Within r²SCAN+SOC, BaMgZn2Ga2 [P-3m1] is found to have a density of states within about 0.4 eV of the Fermi energy of 0.410 states/eV per atom.

Within N12, Ru2Co3Ni5 [P3m1] (remark: doubtful: it includes the strain energy of another functional's geometry) is found to have a ΔHf of 0.1 eV/atom.

Within GGA-PBEsol, Pd6CuBi [P4/mmm] is found to have a density of states within about 0.4 eV of the Fermi energy of 0.903 states/eV per atom.

The (100) surface of Ti3B4 [Immm] (4.5 Å film) was studied in MS-PBEl, where its density of states within about 0.2 eV of the Fermi energy equals 0.679 states/eV per atom.

P incorporated on the S sublattice in CsYbS2 [P6_3/mmc] (1 in every 16 substituted) was studied in r²SCAN (remark: doubtful), where its substitution energy equals 2.9 eV.

Within HSE, Ru3RhAl4(1 1 0) [P4/mmm] (film thickness 6.3 Å) is found to have a work function of 4.8 eV.

Within GGA-PBEsol, Sc5SnTe5(1 0 0) [C2/m] (film thickness 18.4 Å) is found to have a work function of 3.9 eV.

Within MS2, Re substituting for Co in B2 CoGa [Pm-3m] (1 in 16) (remark: doubtful: it includes the strain energy of another functional's geometry) is found to have a substitution energy of 1.1 eV.

In incorporated on the Nb sublattice (6-fold site) in Nb3B2 [P4/mbm] (1 in every 18 substituted) was studied in GGA-PBEsol, where its substitution energy equals 4.1 eV.

Within DFT-LDA, a sheet of TiSn4S8Se2 [C2/m] (1L) is found to have a computed band gap of 0.2 eV.

Within GGA-PBEsol, ZrCo2As2(1 0 0) [P4/nmm] (film thickness 7.9 Å) is found to have an avg. NN distance rNN of 2.353 Å, a film thickness (nucleus to nucleus) of 6.851 Å and a shortest interatomic distance d_min of 2.197 Å.

Sc2RuCo(1 1 0) [Fm-3m] (film thickness 6.6 Å) was studied in WC, where its density of states within about 0.2 eV of the Fermi energy equals 1.284 states/eV per atom.